Calculated properties

- pseudomorphic Au on Mo(100): RPBE (remark: the same calculation in r2SCAN+rVV10 missed its lab check on wetting) ΔEf (ML 1) per atom vs. unstrained bulk metal, negative for wetting -0.85 eV, per-atom energy of added monolayer 2 with the unstrained bulk metal as zero -0.02 eV, per-atom energy of added monolayer 3 with the unstrained bulk metal as zero 0.04 eV, formation energy of the first monolayer per unit area, from the bulk metal and the bare substrate -1.35 J m-2, binding energy per atom of the first monolayer relative to free atoms (positive = bound) 3.31 eV, burial energy per atom of the first monolayer, below the substrate's top layer 2.33 eV
- pseudomorphic Cu on Ag(110): rev-vdW-DF2 (remark: the same calculation in r2SCAN+rVV10 missed its lab check on wetting) ΔEf (ML 1) per atom vs. unstrained bulk metal, negative for wetting 0.43 eV, formation energy of the first monolayer per unit area, from the bulk metal and the bare substrate 0.58 J m-2, binding energy per atom of the first monolayer relative to free atoms (positive = bound) 3.16 eV, burial energy per atom of the first monolayer, below the substrate's top layer -0.02 eV
- pseudomorphic Ni on bare TiC(100): DFT-PBEsol (remark: the same calculation in r2SCAN+rVV10 missed its lab check on wetting) ΔEf (ML 1) per atom vs. unstrained bulk metal, negative for wetting 0.81 eV, per-atom energy of added monolayer 2 with the unstrained bulk metal as zero 0.07 eV, per-atom energy of added monolayer 3 with the unstrained bulk metal as zero 0.02 eV, formation energy of the first monolayer per unit area, from the bulk metal and the bare substrate 1.39 J m-2, binding energy per atom of the first monolayer relative to free atoms (positive = bound) 4.65 eV
- pseudomorphic Nb on Ir(100): DFT-PBEsol (remark: the same calculation in r2SCAN+rVV10 missed its lab check on wetting) ΔEf (ML 1) per atom vs. unstrained bulk metal, negative for wetting -0.57 eV, per-atom energy of added monolayer 2 with the unstrained bulk metal as zero -0.11 eV, per-atom energy of added monolayer 3 with the unstrained bulk metal as zero 0.21 eV, formation energy of the first monolayer per unit area, from the bulk metal and the bare substrate -1.24 J m-2, burial energy per atom of the first monolayer, below the substrate's top layer -0.69 eV
- epitaxial Ir strained to the in-plane lattice of Os(0001): r²SCAN+rVV10 (remark: this method missed its lab check on wetting) ΔEf (ML 1) per atom vs. unstrained bulk metal, negative for wetting -0.34 eV, per-atom energy of added monolayer 2 with the unstrained bulk metal as zero 0.06 eV, per-atom energy of added monolayer 3 with the unstrained bulk metal as zero 0.07 eV, formation energy of the first monolayer per unit area, from the bulk metal and the bare substrate -0.85 J m-2, binding energy per atom of the first monolayer relative to free atoms (positive = bound) 7.92 eV, burial energy per atom of the first monolayer, below the substrate's top layer 0.51 eV
- pseudomorphic Re on Pt(110): DFT-PBEsol (remark: the same calculation in r2SCAN+rVV10 missed its lab check on wetting) ΔEf (ML 1) per atom vs. unstrained bulk metal, negative for wetting 0.84 eV, per-atom energy of added monolayer 2 with the unstrained bulk metal as zero 0.00 eV, per-atom energy of added monolayer 3 with the unstrained bulk metal as zero -0.26 eV, formation energy of the first monolayer per unit area, from the bulk metal and the bare substrate 1.24 J m-2, binding energy per atom of the first monolayer relative to free atoms (positive = bound) 7.95 eV, burial energy per atom of the first monolayer, below the substrate's top layer -1.03 eV
- pseudomorphic Ir on Rh(100): RPBE (remark: the same calculation in r2SCAN+rVV10 missed its lab check on wetting) ΔEf (ML 1) per atom vs. unstrained bulk metal, negative for wetting 0.24 eV, per-atom energy of added monolayer 2 with the unstrained bulk metal as zero -0.02 eV, per-atom energy of added monolayer 3 with the unstrained bulk metal as zero 0.01 eV, formation energy of the first monolayer per unit area, from the bulk metal and the bare substrate 0.51 J m-2, binding energy per atom of the first monolayer relative to free atoms (positive = bound) 6.29 eV, burial energy per atom of the first monolayer, below the substrate's top layer -0.31 eV
- pseudomorphic Pt film on the bare Ta-terminated θ-TaN(0001) surface: DFT-PBEsol (remark: the same calculation in r2SCAN+rVV10 missed its lab check on wetting) ΔEf (ML 1) per atom vs. unstrained bulk metal, negative for wetting -1.44 eV, per-atom energy of added monolayer 2 with the unstrained bulk metal as zero 0.19 eV, per-atom energy of added monolayer 3 with the unstrained bulk metal as zero 0.31 eV, formation energy of the first monolayer per unit area, from the bulk metal and the bare substrate -3.11 J m-2
- epitaxial Mo strained to the in-plane lattice of Ir(100): r²SCAN+rVV10 (remark: this method missed its lab check on wetting) ΔEf (ML 1) per atom vs. unstrained bulk metal, negative for wetting -0.05 eV, per-atom energy of added monolayer 2 with the unstrained bulk metal as zero 0.06 eV, per-atom energy of added monolayer 3 with the unstrained bulk metal as zero 0.44 eV, formation energy of the first monolayer per unit area, from the bulk metal and the bare substrate -0.11 J m-2, binding energy per atom of the first monolayer relative to free atoms (positive = bound) 6.04 eV, burial energy per atom of the first monolayer, below the substrate's top layer -0.82 eV
- epitaxial Zn strained to the in-plane lattice of Nb(100): DFT-PBEsol (remark: the same calculation in r2SCAN+rVV10 missed its lab check on wetting) ΔEf (ML 1) per atom vs. unstrained bulk metal, negative for wetting -0.76 eV, per-atom energy of added monolayer 2 with the unstrained bulk metal as zero -0.02 eV, per-atom energy of added monolayer 3 with the unstrained bulk metal as zero 0.01 eV, formation energy of the first monolayer per unit area, from the bulk metal and the bare substrate -1.13 J m-2, binding energy per atom of the first monolayer relative to free atoms (positive = bound) 2.34 eV, burial energy per atom of the first monolayer, below the substrate's top layer 1.20 eV
- epitaxial Re strained to the in-plane lattice of Rh(110): RPBE (remark: the same calculation in r2SCAN+rVV10 missed its lab check on wetting) ΔEf (ML 1) per atom vs. unstrained bulk metal, negative for wetting 0.55 eV, per-atom energy of added monolayer 2 with the unstrained bulk metal as zero 0.06 eV, per-atom energy of added monolayer 3 with the unstrained bulk metal as zero -0.03 eV, formation energy of the first monolayer per unit area, from the bulk metal and the bare substrate 0.84 J m-2, binding energy per atom of the first monolayer relative to free atoms (positive = bound) 6.50 eV, burial energy per atom of the first monolayer, below the substrate's top layer -0.86 eV
- epitaxial Rh strained to the in-plane lattice of Cu(100): RPBE (remark: the same calculation in r2SCAN+rVV10 missed its lab check on wetting; a stack has a lower form in a 2×2 cell) ΔEf (ML 1) per atom vs. unstrained bulk metal, negative for wetting 0.46 eV, per-atom energy of added monolayer 2 with the unstrained bulk metal as zero 0.14 eV, formation energy of the first monolayer per unit area, from the bulk metal and the bare substrate 1.08 J m-2, binding energy per atom of the first monolayer relative to free atoms (positive = bound) 4.53 eV, burial energy per atom of the first monolayer, below the substrate's top layer -0.19 eV
- epitaxial Pd film lattice-matched in plane to the bare TaC(100) substrate: RPBE (remark: the same calculation in r2SCAN+rVV10 missed its lab check on wetting; this method wrongly makes the bulk metal magnetic) ΔEf (ML 1) per atom vs. unstrained bulk metal, negative for wetting 0.09 eV, per-atom energy of added monolayer 2 with the unstrained bulk metal as zero 0.02 eV, per-atom energy of added monolayer 3 with the unstrained bulk metal as zero 0.10 eV, formation energy of the first monolayer per unit area, from the bulk metal and the bare substrate 0.14 J m-2
- epitaxial Zn strained to the in-plane lattice of Ta(110): r²SCAN+rVV10 (remark: this method missed its lab check on wetting) ΔEf (ML 1) per atom vs. unstrained bulk metal, negative for wetting -0.55 eV, per-atom energy of added monolayer 2 with the unstrained bulk metal as zero 0.04 eV, per-atom energy of added monolayer 3 with the unstrained bulk metal as zero 0.06 eV, formation energy of the first monolayer per unit area, from the bulk metal and the bare substrate -1.16 J m-2, binding energy per atom of the first monolayer relative to free atoms (positive = bound) 2.24 eV, burial energy per atom of the first monolayer, below the substrate's top layer 1.13 eV
- epitaxial Ni strained to the in-plane lattice of Ir(100): rev-vdW-DF2 (remark: the same calculation in r2SCAN+rVV10 missed its lab check on wetting) ΔEf (ML 1) per atom vs. unstrained bulk metal, negative for wetting -0.33 eV, per-atom energy of added monolayer 2 with the unstrained bulk metal as zero 0.20 eV, per-atom energy of added monolayer 3 with the unstrained bulk metal as zero 0.06 eV, formation energy of the first monolayer per unit area, from the bulk metal and the bare substrate -0.72 J m-2, burial energy per atom of the first monolayer, below the substrate's top layer 0.50 eV
- pseudomorphic Cu on V(110): RPBE (remark: the same calculation in r2SCAN+rVV10 missed its lab check on wetting) ΔEf (ML 1) per atom vs. unstrained bulk metal, negative for wetting -0.31 eV, per-atom energy of added monolayer 2 with the unstrained bulk metal as zero -0.03 eV, per-atom energy of added monolayer 3 with the unstrained bulk metal as zero 0.08 eV, formation energy of the first monolayer per unit area, from the bulk metal and the bare substrate -0.77 J m-2, binding energy per atom of the first monolayer relative to free atoms (positive = bound) 3.35 eV, burial energy per atom of the first monolayer, below the substrate's top layer 0.81 eV
- pseudomorphic Re on Pd(111): rev-vdW-DF2 (remark: the same calculation in r2SCAN+rVV10 missed its lab check on wetting) ΔEf (ML 1) per atom vs. unstrained bulk metal, negative for wetting 0.77 eV, per-atom energy of added monolayer 2 with the unstrained bulk metal as zero -0.36 eV, per-atom energy of added monolayer 3 with the unstrained bulk metal as zero 0.09 eV, formation energy of the first monolayer per unit area, from the bulk metal and the bare substrate 1.85 J m-2, binding energy per atom of the first monolayer relative to free atoms (positive = bound) 7.32 eV, burial energy per atom of the first monolayer, below the substrate's top layer -0.80 eV
- epitaxial Ni strained to the in-plane lattice of Ag(111): r²SCAN+rVV10 (remark: this method missed its lab check on wetting) ΔEf (ML 1) per atom vs. unstrained bulk metal, negative for wetting 1.16 eV, per-atom energy of added monolayer 2 with the unstrained bulk metal as zero 0.34 eV, per-atom energy of added monolayer 3 with the unstrained bulk metal as zero 0.49 eV, formation energy of the first monolayer per unit area, from the bulk metal and the bare substrate 2.59 J m-2, binding energy per atom of the first monolayer relative to free atoms (positive = bound) 3.68 eV, burial energy per atom of the first monolayer, below the substrate's top layer -0.36 eV
- pseudomorphic Pd film on the bare Ta-terminated θ-TaN(0001) surface: RPBE (remark: the same calculation in r2SCAN+rVV10 missed its lab check on wetting; this method wrongly makes the bulk metal magnetic) ΔEf (ML 1) per atom vs. unstrained bulk metal, negative for wetting -1.27 eV, per-atom energy of added monolayer 2 with the unstrained bulk metal as zero 0.00 eV, per-atom energy of added monolayer 3 with the unstrained bulk metal as zero 0.14 eV, formation energy of the first monolayer per unit area, from the bulk metal and the bare substrate -2.73 J m-2
- epitaxial Ti strained to the in-plane lattice of Ir(111): r²SCAN+rVV10 (remark: this method missed its lab check on wetting) ΔEf (ML 1) per atom vs. unstrained bulk metal, negative for wetting -0.64 eV, per-atom energy of added monolayer 2 with the unstrained bulk metal as zero 0.05 eV, per-atom energy of added monolayer 3 with the unstrained bulk metal as zero 0.21 eV, formation energy of the first monolayer per unit area, from the bulk metal and the bare substrate -1.60 J m-2, binding energy per atom of the first monolayer relative to free atoms (positive = bound) 5.51 eV, burial energy per atom of the first monolayer, below the substrate's top layer -1.03 eV
- epitaxial Pd strained to the in-plane lattice of Al(111): RPBE (remark: the same calculation in r2SCAN+rVV10 missed its lab check on wetting; this method wrongly makes the bulk metal magnetic) ΔEf (ML 1) per atom vs. unstrained bulk metal, negative for wetting -0.85 eV, per-atom energy of added monolayer 2 with the unstrained bulk metal as zero 0.08 eV, per-atom energy of added monolayer 3 with the unstrained bulk metal as zero 0.07 eV, formation energy of the first monolayer per unit area, from the bulk metal and the bare substrate -1.91 J m-2
- epitaxial Au strained to the in-plane lattice of Hf(0001): DFT-PBEsol (remark: the same calculation in r2SCAN+rVV10 missed its lab check on wetting) ΔEf (ML 1) per atom vs. unstrained bulk metal, negative for wetting -0.91 eV, per-atom energy of added monolayer 2 with the unstrained bulk metal as zero 0.10 eV, per-atom energy of added monolayer 3 with the unstrained bulk metal as zero 0.22 eV, formation energy of the first monolayer per unit area, from the bulk metal and the bare substrate -1.68 J m-2, binding energy per atom of the first monolayer relative to free atoms (positive = bound) 4.64 eV, burial energy per atom of the first monolayer, below the substrate's top layer 0.57 eV
- epitaxial Fe strained to the in-plane lattice of Ir(110): RPBE (remark: the same calculation in r2SCAN+rVV10 missed its lab check on wetting) ΔEf (ML 1) per atom vs. unstrained bulk metal, negative for wetting -0.54 eV, per-atom energy of added monolayer 2 with the unstrained bulk metal as zero 0.27 eV, per-atom energy of added monolayer 3 with the unstrained bulk metal as zero -0.04 eV, formation energy of the first monolayer per unit area, from the bulk metal and the bare substrate -0.81 J m-2, binding energy per atom of the first monolayer relative to free atoms (positive = bound) 4.81 eV, burial energy per atom of the first monolayer, below the substrate's top layer 0.39 eV
- pseudomorphic Au on Pt(100): r²SCAN+rVV10 (remark: this method missed its lab check on wetting) ΔEf (ML 1) per atom vs. unstrained bulk metal, negative for wetting -0.43 eV, per-atom energy of added monolayer 2 with the unstrained bulk metal as zero -0.04 eV, formation energy of the first monolayer per unit area, from the bulk metal and the bare substrate -0.89 J m-2, binding energy per atom of the first monolayer relative to free atoms (positive = bound) 4.25 eV, burial energy per atom of the first monolayer, below the substrate's top layer 0.63 eV
- pseudomorphic Zn on Mo(110): DFT-PBEsol (remark: the same calculation in r2SCAN+rVV10 missed its lab check on wetting) ΔEf (ML 1) per atom vs. unstrained bulk metal, negative for wetting -0.71 eV, per-atom energy of added monolayer 2 with the unstrained bulk metal as zero 0.00 eV, per-atom energy of added monolayer 3 with the unstrained bulk metal as zero 0.04 eV, formation energy of the first monolayer per unit area, from the bulk metal and the bare substrate -1.65 J m-2, binding energy per atom of the first monolayer relative to free atoms (positive = bound) 2.30 eV, burial energy per atom of the first monolayer, below the substrate's top layer 1.30 eV
- epitaxial V strained to the in-plane lattice of Pt(111): rev-vdW-DF2 (remark: the same calculation in r2SCAN+rVV10 missed its lab check on wetting) ΔEf (ML 1) per atom vs. unstrained bulk metal, negative for wetting 0.01 eV, per-atom energy of added monolayer 2 with the unstrained bulk metal as zero -0.20 eV, per-atom energy of added monolayer 3 with the unstrained bulk metal as zero 0.07 eV, formation energy of the first monolayer per unit area, from the bulk metal and the bare substrate 0.03 J m-2, burial energy per atom of the first monolayer, below the substrate's top layer -1.47 eV
- epitaxial Mo film lattice-matched in plane to the bare ZrN(100) substrate: RPBE (remark: the same calculation in r2SCAN+rVV10 missed its lab check on wetting) ΔEf (ML 1) per atom vs. unstrained bulk metal, negative for wetting 2.06 eV, per-atom energy of added monolayer 2 with the unstrained bulk metal as zero -0.92 eV, per-atom energy of added monolayer 3 with the unstrained bulk metal as zero 0.37 eV, formation energy of the first monolayer per unit area, from the bulk metal and the bare substrate 3.15 J m-2, binding energy per atom of the first monolayer relative to free atoms (positive = bound) 3.59 eV
- epitaxial Ru strained to the in-plane lattice of Mo(100): rev-vdW-DF2 (remark: the same calculation in r2SCAN+rVV10 missed its lab check on wetting) ΔEf (ML 1) per atom vs. unstrained bulk metal, negative for wetting -0.41 eV, per-atom energy of added monolayer 2 with the unstrained bulk metal as zero 0.91 eV, per-atom energy of added monolayer 3 with the unstrained bulk metal as zero 0.51 eV, formation energy of the first monolayer per unit area, from the bulk metal and the bare substrate -0.66 J m-2, binding energy per atom of the first monolayer relative to free atoms (positive = bound) 7.57 eV, burial energy per atom of the first monolayer, below the substrate's top layer 0.81 eV
- pseudomorphic Pt on Zn(0001): RPBE (remark: the same calculation in r2SCAN+rVV10 missed its lab check on wetting) ΔEf (ML 1) per atom vs. unstrained bulk metal, negative for wetting -0.09 eV, per-atom energy of added monolayer 2 with the unstrained bulk metal as zero 0.23 eV, per-atom energy of added monolayer 3 with the unstrained bulk metal as zero 0.10 eV, formation energy of the first monolayer per unit area, from the bulk metal and the bare substrate -0.24 J m-2, binding energy per atom of the first monolayer relative to free atoms (positive = bound) 4.92 eV, burial energy per atom of the first monolayer, below the substrate's top layer -0.34 eV
- coherent epitaxial Ru layer on an fcc Co(110) substrate: rev-vdW-DF2 (remark: the same calculation in r2SCAN+rVV10 missed its lab check on wetting) ΔEf (ML 1) per atom vs. unstrained bulk metal, negative for wetting 0.58 eV, per-atom energy of added monolayer 2 with the unstrained bulk metal as zero 0.51 eV, per-atom energy of added monolayer 3 with the unstrained bulk metal as zero 0.60 eV, formation energy of the first monolayer per unit area, from the bulk metal and the bare substrate 1.07 J m-2, binding energy per atom of the first monolayer relative to free atoms (positive = bound) 6.58 eV, burial energy per atom of the first monolayer, below the substrate's top layer -0.01 eV
- epitaxial Ir strained to the in-plane lattice of Mg(0001): RPBE (remark: the same calculation in r2SCAN+rVV10 missed its lab check on wetting) ΔEf (ML 1) per atom vs. unstrained bulk metal, negative for wetting 1.24 eV, per-atom energy of added monolayer 2 with the unstrained bulk metal as zero 1.06 eV, per-atom energy of added monolayer 3 with the unstrained bulk metal as zero 0.56 eV, formation energy of the first monolayer per unit area, from the bulk metal and the bare substrate 2.20 J m-2, binding energy per atom of the first monolayer relative to free atoms (positive = bound) 5.29 eV, burial energy per atom of the first monolayer, below the substrate's top layer -1.25 eV
- epitaxial Au film lattice-matched in plane to the bare TiN(100) substrate: rev-vdW-DF2 (remark: the same calculation in r2SCAN+rVV10 missed its lab check on wetting) ΔEf (ML 1) per atom vs. unstrained bulk metal, negative for wetting 0.34 eV, per-atom energy of added monolayer 2 with the unstrained bulk metal as zero 0.26 eV, per-atom energy of added monolayer 3 with the unstrained bulk metal as zero -0.02 eV, formation energy of the first monolayer per unit area, from the bulk metal and the bare substrate 0.61 J m-2, binding energy per atom of the first monolayer relative to free atoms (positive = bound) 3.03 eV